We ran r²SCAN on C3 N3 Rh1 Sr3 (No. 176) and found that its lattice thermal conductivity in its best direction at 300 K by the Boltzmann equation in r2SCAN is 2.49 W/(m K).
When Ga2 S2 Te1 (No. 109) is calculated with r²SCAN, the lattice thermal conductivity in its best direction at 300 K by the Boltzmann equation in r2SCAN is 4.51 W/(m K).